First-principles data

Compound; Space group; System; Theory; Calculated band gap E_g [eV]; measured
Ag₃InGeO₅; #33; -; r2SCAN; 0.2; -
NaCdAs; P4/nmm; -; r2SCAN; 0.3; -
Y₃BiO₆; #166; -; r2SCAN+rVV10; 1.2; -
Y₄InN₅; #139; -; r2SCAN; 0.8; -
Sr2RhO5; Pnma; -; r2SCAN; 0.7; -
distrontium iridium tetroxide (Sr₂IrO₄); #142; -; r2SCAN; 0.0; band gap = 0.62 eV (charge gap)
G-lanthanum disilicate; #14; -; DD-r2SCANH with spin-orbit coupling; 8.5; -
molybdenum disulfide (MoS₂); #137; -; HSE06; 0.0; -
Cr₂Be₁₇; #166; without spin polarization; r2SCAN; 0.0; -
Ta₂RhZn; #129; without spin polarization; r2SCAN; 0.0; -
AgCuHgSiS4; I-4; -; HSE06; 1.5; -
Cd₁₃Br₂₄; #147; -; HSE06; 0.9; -